Formula  Symmetry  System  Theory  Remark  Density of states N(E) averaged over approximately EF ± 0.4 eV [states/eV per atom]
PdNiGeSi  Pmm2, #25  tin-on-germanium substitution, x_Sn = 25%  GGA-PBE  -  0.325
TiTaAl4  Amm2, #38  -  GGA-PBE  -  0.430
KSnO3  P4mm, #99  -  rSCAN  doubtful  0.737
Ti4Cu2O  F-43m, #216  zinc-on-copper substitution (6-fold site), substituted fraction x = 1/8  GGA-PBEsol  -  1.014
CdSnHg2TeS3  I4/mmm  -  GGA-PBE  doubtful  0.254
ordered PtGe0.5Si0.5  Pmc21, #26  -  GGA-PBEsol  -  0.252
MoPt2Si3  Pmc21, #26  -  r2SCAN+SOC  -  0.193
ordered PdSi0.5Ge0.5  Pmc21, #26  -  r²SCAN  -  0.256